Simulation summary

Within HSE, F₃RbV (P6₃/mmc) is found to have a largest atomic moment of 2.21 μB, a magnetisation of 0.00 T and a lead of parallel spins over the best other order of -93 meV per magnetic atom.
F₆MnRu (R3̄) was studied in r²SCAN, where its largest atomic moment equals 4.02 μB and its magnetisation equals 0.00 T.
Within r²SCAN, GdIr₄Ni (P6₃/mmc) is found to have a largest atomic moment of 7.03 μB, a magnetisation of 0.80 T, a size of the spin polarisation at Fermi level of 2 % and a lead of parallel spins over the best other order of 3 meV per magnetic atom.
Within GGA-PBE, MnO₄Sb (I4₁md) is found to have a largest atomic moment of 3.21 μB, a magnetisation of 0.67 T, a size of the spin polarisation at Fermi level of 46 % and a lead of parallel spins over the best other order of 19 meV per magnetic atom.
Within r²SCAN+rVV10, HfNi₂Te₃ (P2₁/m) (remark: the magnetic order is undecided) is found to have a largest atomic moment of 0.40 μB, a magnetisation of 0.07 T, a size of the spin polarisation at Fermi level of 45 % and a lead of parallel spins over the best other order of 0.0 meV per magnetic atom.
Co5Fe4Ge3O16 (C2) was studied in r²SCAN, where its largest atomic moment equals 3.65 μB, its magnetisation equals 1.08 T and its lead of parallel spins over the best other order equals -30.8 meV per magnetic atom.
FeFrO₆Sn₂ (P2/c) was studied in r²SCAN+U (remark: the magnetic order is undecided), where its largest atomic moment equals 4.01 μB, its magnetisation equals 0.31 T and its lead of parallel spins over the best other order equals -0.2 meV per magnetic atom.
AgFe(SO4)2 (C2/m) was studied in r²SCAN, where its largest atomic moment equals 3.93 μB, its magnetisation equals 0.00 T and its lead of parallel spins over the best other order equals -17 meV per magnetic atom.
Within r²SCAN, Mn₂SbTe (P6̄m2) (remark: the magnetic order is undecided) is found to have a largest atomic moment of 4.21 μB, a magnetisation of 0.00 T, a size of the spin polarisation at Fermi level of 0.0 % and a lead of parallel spins over the best other order of -2 meV per magnetic atom.
Within r²SCAN, spinel Co3Se4 (Fd-3m) (remark: the magnetic order is undecided) is found to have a largest atomic moment of 2.04 μB and a magnetisation of 0.00 T.
Mg4Ni3O8 (I4/mmm) was studied in r²SCAN+U+rVV10, where its largest atomic moment equals 1.65 μB, its magnetisation equals 0.00 T and its lead of parallel spins over the best other order equals -130 meV per magnetic atom.
Within GGA-PBE, KCaFe4As4 (P4/mmm) is found to have a largest atomic moment of 1.46 μB, a magnetisation of 0.00 T, a size of the spin polarisation at Fermi level of 0.0 % and a lead of parallel spins over the best other order of -44 meV per magnetic atom.
MnTi2Cl6 (C2/m) was studied in r²SCAN+U+rVV10, where its largest atomic moment equals 4.49 μB and its magnetisation equals 0.00 T.
Co₈Y₃ (Im3̄m) was studied in r²SCAN, where its largest atomic moment equals 1.98 μB, its magnetisation equals 0.82 T, its size of the spin polarisation at Fermi level equals 28 % and its lead of parallel spins over the best other order equals 61 meV per magnetic atom.
Na₅O₆Pu (C2/m) was studied in r²SCAN (remark: the magnetic order is undecided), where its largest atomic moment equals 1.18 μB, its magnetisation equals 0.08 T and its lead of parallel spins over the best other order equals 0.0 meV per magnetic atom.
Within r²SCAN, BaCuInF7 (C2/c) (remark: the magnetic order is undecided) is found to have a largest atomic moment of 0.76 μB, a magnetisation of 0.00 T and a lead of parallel spins over the best other order of 0.0 meV per magnetic atom.
Within r²SCAN, MoNaTe₂ (R3̄m) is found to have a largest atomic moment of 2.28 μB, a magnetisation of 0.00 T and a lead of parallel spins over the best other order of -15.1 meV per magnetic atom.
F₃KPd (I4/mcm) was studied in HSE, where its largest atomic moment equals 1.39 μB and its magnetisation equals 0.00 T.
Within r²SCAN, Fe₂IrO₈Tc (Cmm2) is found to have a largest atomic moment of 3.71 μB, a magnetisation of 0.00 T, a size of the spin polarisation at Fermi level of 90 % and a lead of parallel spins over the best other order of -111.5 meV per magnetic atom.
Within r²SCAN, K2AgF4 (P21/c) (remark: the magnetic order is undecided) is found to have a largest atomic moment of 0.57 μB, a magnetisation of 0.09 T and a lead of parallel spins over the best other order of 0.0 meV per magnetic atom.
Gd₂SSi (R3̄m) was studied in GGA-PBE, where its largest atomic moment equals 6.93 μB, its magnetisation equals 0.00 T, its size of the spin polarisation at Fermi level equals 0.0 % and its lead of parallel spins over the best other order equals -4 meV per magnetic atom.
Br₂H₄Mn₅O₈ (Cm) was studied in GGA-PBE, where its largest atomic moment equals 3.88 μB, its magnetisation equals 0.13 T and its lead of parallel spins over the best other order equals -98 meV per magnetic atom.
Within r²SCAN, Mn₅O₁₂Rb₃ (P1̄) (remark: the magnetic order is undecided) is found to have a largest atomic moment of 2.42 μB, a magnetisation of 0.34 T, a size of the spin polarisation at Fermi level of 100 % and a lead of parallel spins over the best other order of -14 meV per magnetic atom.
Within r²SCAN+U, B₄Na₃Ni₄O₁₂ (R3) is found to have a largest atomic moment of 1.63 μB, a magnetisation of 0.00 T and a lead of parallel spins over the best other order of -4 meV per magnetic atom.
K2RuBr6 (I4/mmm) was studied in r²SCAN, where its largest atomic moment equals 1.40 μB, its magnetisation equals 0.00 T and its lead of parallel spins over the best other order equals -20 meV per magnetic atom.
IrO₄V (P2₁) was studied in r²SCAN, where its largest atomic moment equals 0.91 μB and its magnetisation equals 0.00 T.
Na3Ni3SnO8 (C2/m) was studied in r²SCAN+U (remark: the magnetic order is undecided), where its largest atomic moment equals 1.03 μB, its magnetisation equals 0.07 T and its lead of parallel spins over the best other order equals -3 meV per magnetic atom.
Within r²SCAN, As₂BaOTi₂ (P4/mmm) is found to have a largest atomic moment of 0.43 μB, a magnetisation of 0.00 T and a size of the spin polarisation at Fermi level of 0.0 %.
HfOs₂Sc₂W (P4/mmm) was studied in r²SCAN, where its largest atomic moment equals 1.49 μB, its magnetisation equals 0.00 T, its size of the spin polarisation at Fermi level equals 0.0 % and its lead of parallel spins over the best other order equals -42 meV per magnetic atom.
Within r²SCAN, Ge3VO7(OH) (Pm) is found to have a largest atomic moment of 1.46 μB, a magnetisation of 0.00 T and a lead of parallel spins over the best other order of -8 meV per magnetic atom.
Within r²SCAN, Y6OsCdZn (Immm) is found to have a largest atomic moment of 0.06 μB, a magnetisation of 0.03 T, a size of the spin polarisation at Fermi level of 1 % and a lead of parallel spins over the best other order of 2 meV per magnetic atom.
Cr₂FO₃ (P1) was studied in r²SCAN+U, where its largest atomic moment equals 2.30 μB and its lead of parallel spins over the best other order equals 16 meV per magnetic atom.